Calculated properties

| Formula | Symmetry | System | Functional | Remark | Substitution energy E_sub [eV] |
|---|---|---|---|---|---|
| tetragonal Al1 O4 P1 | I-4, #82 | Ge_Al center, site fraction 1/5 | PBE | doubtful: it includes the strain energy of another functional's geometry | 6.09 |
| rhombohedral ordered Si0.5Ge0.5 | R-3m, #166 | Sn_Ge center (next to 4 Ge), site fraction 1/16 | PBEsol | - | 0.46 |
| purple plague (AuAl2) | Fm-3m, #225 | Cu_Au center, site fraction 1/16 | LDA | doubtful: it includes the strain energy of another functional's geometry | 0.92 |
| Ge2Si3 | P-1 | Sb substituting for Si (next to 3 Ge and 1 Si), 1 in 18 | PBEsol | - | 0.86 |
| K3GaO3 | C2/m | Rb substituting for K (6-fold site), 1 in 12 | PET-OMat-S+D3(BJ) (machine-learned potential) | - | 0.27 |
| trigonal Pb3 S2 Te1 | P-3m1, #164 | Se_Te center, site fraction 1/4 | PET-OMat-S (machine-learned potential) | - | -0.32 |
| triclinic Al1 As3 Ga5 P3 | P1, #1 | Sn_As center (next to 4 Ga), site fraction 1/9 | PBEsol | - | 1.79 |
| monoclinic Al4HfZrC5 (aluminum hafnium zirconium carbide) | Cm, #8 | Sn_Al center (site 1 of 4), site fraction 1/12 | PET-OMat-S (machine-learned potential) | - | 2.13 |
| half-Heusler YPtBi | - | Ag_Bi center, site fraction 1/8 | SCAN | doubtful: it includes the strain energy of another functional's geometry | 2.07 |
| griceite (LiF) | - | Cl_F center, site fraction 1/27 | PBE | - | 3.44 |
| triclinic ordered Si0.5Sn0.5 | P1, #1 | Al_Si center (site 4 of 4), site fraction 1/16 | r2SCAN | - | -0.11 |
| NaCrSe2 | R-3m | Ti substituting for Cr, 1 in 7 | MACE-MPA-0 (machine-learned potential) | - | -1.47 |